First-principles data

baddeleyite (zirconium oxide), Nb_Zr, N↑ − N↓ equivalent to 1 μB at q = 0 and 2 μB at q = -1 by HSE06 (remark: the host also self-traps holes; such energies were too low in their lab check) → photon energy of vertical emission on hole capture at charge -1, if radiative 3.58 eV
monoclinic hafnium dioxide, Sn_Hf-H_i, N↑ − N↓ equivalent to 1 μB at q = -2 and 0 μB at q = -3 by HSE06 (remark: one charge is never the lowest (negative U); the pair isn't bound at some charges; the host also self-traps holes; such energies were too low in their lab check) → photon energy of vertical emission on hole capture at charge -3, if radiative 3.13 eV, E_opt (vertical), hole photoionization to the valence band from charge -2 5.56 eV